{"formula": "monoclinic lanthanum yttrium selenide (La3YSe8)", "sg": "Cm, monoclinic", "xc": "DFT (PBEsol)", "S-wave velocity of the polycrystalline material [km/s]": 1.752, "θD from elastic constants [K]": 194.3}